- O vacancy with added NH near the a-La<sub>2</sub>O<sub>3</sub>/a-SiO<sub>2</sub> interface, 0.5 Å deep in a-La<sub>2</sub>O<sub>3</sub>, measured from interface 1: DFT (r2SCAN) (remark: one site in one model; a metastable level in HSE06; the glass itself may hold the carrier; the same calculation in HSE06 missed its lab check) transition level above valence band of amorphous La2O3 (+1/0) 0.41 eV